Pb(Hf) in monoclinic HfO₂ (P2₁/c) (charge -1, spin 1/2, about C1 symmetry, nucleus: Pb with 7 O at 2.16 to 2.46 Å, part of the defect and with the most spin) was studied in DFT-HSE06 (remark: this charge is never the stable one), where its net spin on the atom (in its Voronoi cell) equals 0.346 electrons, its net s spin on the atom (in its PAW sphere) equals 0.363 electrons, its net p spin on the atom (in its PAW sphere) equals 0.001 electrons and its net d spin on the atom (in its PAW sphere) equals 0.001 electrons.